interstitial H in a stack of monoclinic HfO2(010) between W(110) electrodes with 5.6 more O per nm², 3.3 Å inside the electrode from interface 1, 9.4×10¹³ per cm²
functional: r2SCAN
remark: one site in one model
H–W bond length, the shortest bond of the H atom: 1.84 Å
Bader charge of the H atom: -0.58 e